DFT results

According to PBEsol on HSE06 geometries, Zn on La's site in hexagonal La2O3 in P-3m1 (charge +2, spin 3/2, about C3v symmetry, nucleus: La with 7 O at 2.35 to 2.80 Å, 2.77 Å from the atom with the most spin, mean of 6 alike) (remark: a lower, rearranged state exists; the ground state is unsure; the isotropic part lacks core polarization) has a ¹³⁹La isotropic hyperfine coupling constant of -5.11 MHz and an axial component T of the ¹³⁹La A-tensor (A∥ = a_iso + 2T) of -0.61 MHz.